Simulation summary

According to r2SCAN+rVV10, CrAt3 (P63/mcm, no. 193) has a formation energy of -0.38 eV/atom.

At the r2SCAN+rVV10 level, zavaritskite (BiOF) (P4/nmm) shows a formation energy of -2.01 eV/atom.

At the HSEsol level, MgInGaTe4 (I-4, no. 82) shows a formation energy of -0.59 eV/atom.

According to r2SCAN+rVV10, NaCa2SnH (P4/mmm) has a formation energy of -0.58 eV/atom.

At the PBE level, SrRu6AlAs3 (P-6m2, no. 187) shows a formation energy of -0.28 eV/atom.

According to r2SCAN, K2RuBr6 (I4/mmm, no. 139) has a formation energy of -1.14 eV/atom.

At the HSE06 level, LuAgCu4S4 (P2/c) shows a formation energy of -0.73 eV/atom.

At the PBE level, ScTiC2 (R-3m, no. 166) shows a formation energy of -0.50 eV/atom.